1. methylated amorphous SiO2 (a model of SiOCH), with 2.8 Si-CH3 and 1.4 OH per nm², tricarbonyl(trimethylenemethane)ruthenium adsorbed on a full inhibitor layer of acetic acid (bound by AcOH + OH* → C2H3O2* + H2O; 0.7 per nm²), 1.45 nm² cell: transition-state theory on ωB97M-V//r2SCAN+rVV10 (remark: not checked against measurements; one patch of a glass that a learned potential made; the slab may have a lower form; with estimated vibrations) lg(k_des/s⁻¹), molecular desorption, T = 150 °C 12.2